{"compound": "MoPt2-type WPt2", "system": "under 4 GPa", "method": "LAK", "DOS near E_F (about ±0.2 eV) [states/eV per atom]": 0.528, "mean Fermi velocity ⟨v_F⟩ [10⁵ m/s]": 5.865}
{"compound": "ZnIr2Ga", "space_group": "Fm-3m", "method": "HSE06", "DOS near E_F (about ±0.2 eV) [states/eV per atom]": 0.177, "mean Fermi velocity ⟨v_F⟩ [10⁵ m/s]": 13.15}
{"compound": "CuHfAs2", "space_group": "R-3m", "method": "HSE06", "DOS near E_F (about ±0.2 eV) [states/eV per atom]": 0.462, "mean Fermi velocity ⟨v_F⟩ [10⁵ m/s]": 5.964}
{"compound": "CuAlSn2O6", "space_group": "R3", "method": "BLYP", "DOS near E_F (about ±0.2 eV) [states/eV per atom]": 0.792}
{"compound": "Ba2IrO4", "space_group": "I4/mmm", "method": "rMS-RPBEl", "DOS near E_F (about ±0.2 eV) [states/eV per atom]": 0.549}
{"compound": "HfTaNbC2", "space_group": "Imm2", "system": "under biaxial strain of -2% in the (001) plane", "method": "r2SCAN", "DOS near E_F (about ±0.2 eV) [states/eV per atom]": 0.272, "energy difference ΔE with respect to the unstrained lattice [meV per atom]": 19.38, "avg. in-plane stress (+ = tension) [GPa]": -11.64}
{"compound": "Mg2LiAg", "space_group": "Fm-3m", "method": "BLYP", "DOS near E_F (about ±0.2 eV) [states/eV per atom]": 0.351, "mean Fermi velocity ⟨v_F⟩ [10⁵ m/s]": 10.14}
{"compound": "MnSn", "space_group": "P2_13", "method": "PBEsol", "DOS near E_F (about ±0.2 eV) [states/eV per atom]": 0.554, "spin polarisation near the Fermi level [%]": -32.09, "largest local spin magnetic moment μ_spin [μ_B]": 2.408}
{"compound": "indium bismuthide", "space_group": "P4/nmm", "system": "[100]–[001] shear strain: +1.5%", "method": "HSEsol", "DOS near E_F (about ±0.2 eV) [states/eV per atom]": 0.201, "mean Fermi velocity ⟨v_F⟩ [10⁵ m/s]": 7.427, "energy difference ΔE with respect to the unstrained lattice [meV per atom]": 0.693, "shear component of the stress tensor [GPa]": 0.502}
{"compound": "rock-salt indium(III) phosphide", "system": "uniaxial ε_[111] = -2.25%, ε_⊥ = 0", "method": "PBEsol", "DOS near E_F (about ±0.2 eV) [states/eV per atom]": 0.511, "mean Fermi velocity ⟨v_F⟩ [10⁵ m/s]": 7.547, "energy difference ΔE with respect to the unstrained lattice [meV per atom]": 4.421, "uniaxial stress (tension positive) [GPa]": -3.118}
{"compound": "ZrTiMn4", "space_group": "F-43m", "method": "mBEEF", "remark": "doubtful", "DOS near E_F (about ±0.2 eV) [states/eV per atom]": 0.891, "spin polarisation near the Fermi level [%]": 51.84, "largest local spin magnetic moment μ_spin [μ_B]": 1.815}
{"compound": "Nb2PtS4Se2", "space_group": "P3m1", "method": "MVS", "DOS near E_F (about ±0.2 eV) [states/eV per atom]": 0.481}
{"compound": "Sc2Se", "space_group": "I4/mmm", "system": "same cell size and shape as Sc2Te", "method": "r²SCAN+SOC", "DOS near E_F (about ±0.2 eV) [states/eV per atom]": 0.882}
{"compound": "CdLa2N2", "space_group": "I4/mmm", "method": "optB86b-vdW", "DOS near E_F (about ±0.2 eV) [states/eV per atom]": 0.318}
{"compound": "Ni2WCu", "space_group": "P4/mmm", "method": "HSE03", "DOS near E_F (about ±0.2 eV) [states/eV per atom]": 0.380, "mean Fermi velocity ⟨v_F⟩ [10⁵ m/s]": 6.557}
{"compound": "Mg2La2Pd", "space_group": "I4/mmm", "system": "under biaxial strain of +3% in the (001) plane", "method": "BEEF-vdW", "remark": "doubtful", "DOS near E_F (about ±0.2 eV) [states/eV per atom]": 0.996}
{"compound": "Ni2AuSn", "space_group": "Fm-3m", "method": "r²SCAN+SOC", "DOS near E_F (about ±0.2 eV) [states/eV per atom]": 0.505}
{"compound": "NiTe", "space_group": "R-3m", "system": "+2% uniaxial strain along [1-100], other dimensions held", "method": "HSE06+D3(BJ)", "DOS near E_F (about ±0.2 eV) [states/eV per atom]": 0.479, "mean Fermi velocity ⟨v_F⟩ [10⁵ m/s]": 7.176, "energy difference ΔE with respect to the unstrained lattice [meV per atom]": 1.773, "uniaxial stress (tension positive) [GPa]": 1.601}
{"compound": "Ba2Zn4Bi3P", "space_group": "C222", "system": "under biaxial strain of +3% in the (001) plane", "method": "r2SCAN", "remark": "doubtful", "DOS near E_F (about ±0.2 eV) [states/eV per atom]": 0.234, "energy difference ΔE with respect to the unstrained lattice [meV per atom]": 12.72}
{"compound": "CsCu4P3", "space_group": "R-3m", "method": "optB86b-vdW", "DOS near E_F (about ±0.2 eV) [states/eV per atom]": 0.475}
{"compound": "NbO-type tungsten mononitride", "system": "under biaxial strain of -2% in the (001) plane", "method": "LDA", "DOS near E_F (about ±0.2 eV) [states/eV per atom]": 0.287, "energy difference ΔE with respect to the unstrained lattice [meV per atom]": 31.22, "avg. in-plane stress (+ = tension) [GPa]": -22.91}
{"compound": "hcp V", "space_group": "P63/mmc", "method": "SCAN", "DOS near E_F (about ±0.2 eV) [states/eV per atom]": 1.672, "mean Fermi velocity ⟨v_F⟩ [10⁵ m/s]": 3.308, "ΔE vs. BCC [meV per atom]": 261.5}
{"compound": "MgAg2Al2", "space_group": "C2/m", "system": "at 1.5 GPa", "method": "PBEsol", "DOS near E_F (about ±0.2 eV) [states/eV per atom]": 0.258}
{"compound": "CSi9", "space_group": "R3m", "method": "HSE06", "DOS near E_F (about ±0.2 eV) [states/eV per atom]": 0.017}
{"compound": "GaGe2SbSe5", "space_group": "P3m1", "system": "same cell size and shape as ScGe2SbSe5", "method": "LDA", "DOS near E_F (about ±0.2 eV) [states/eV per atom]": 0.282}
{"compound": "W2Cr3Fe", "space_group": "Amm2", "system": "same cell size and shape as W2Cr3Mo", "method": "r2SCAN", "remark": "doubtful", "DOS near E_F (about ±0.2 eV) [states/eV per atom]": 0.682, "spin polarisation near the Fermi level [%]": 33.89, "largest local spin magnetic moment μ_spin [μ_B]": 2.477}
{"compound": "3C-elemental silver", "system": "uniaxial strain ε = -1% along [110]", "method": "SCC-DFTB (tight binding)", "DOS near E_F (about ±0.2 eV) [states/eV per atom]": 0.337, "mean Fermi velocity ⟨v_F⟩ [10⁵ m/s]": 11.68, "energy difference ΔE with respect to the unstrained lattice [meV per atom]": 0.177, "uniaxial stress (tension positive) [GPa]": -0.412}
{"compound": "Ba3Ca", "space_group": "Pm-3m", "method": "BEEF-vdW", "DOS near E_F (about ±0.2 eV) [states/eV per atom]": 1.913, "mean Fermi velocity ⟨v_F⟩ [10⁵ m/s]": 1.850}
{"compound": "Ti2BN", "space_group": "Cmcm", "method": "PBEsol", "DOS near E_F (about ±0.2 eV) [states/eV per atom]": 0.360}
{"compound": "Mg3Cu2In", "space_group": "P4/mmm", "system": "same cell size and shape as Mg3Au2In", "method": "r²SCAN+SOC", "DOS near E_F (about ±0.2 eV) [states/eV per atom]": 0.299}
{"compound": "RuCuBi2O6", "space_group": "R3", "system": "under 4 GPa", "method": "PBEsol", "remark": "not the ground state; doubtful", "DOS near E_F (about ±0.2 eV) [states/eV per atom]": 0.497}
{"compound": "Ti2InB2", "space_group": "Cmmm", "method": "r2SCAN", "DOS near E_F (about ±0.2 eV) [states/eV per atom]": 0.374, "Drude ħω_p (rms average over x, y and z) [eV]": 3.684, "bulk resistivity × MFP, directional mean [10⁻¹⁶ Ω m²]": 15.87}